Computed values

Crystal & Symmetry & Theory & Calculated lowest direct bandgap [eV] \\
\hline
AlNbO4 & I4_1md, #109 & HSE06 & 3.758 \\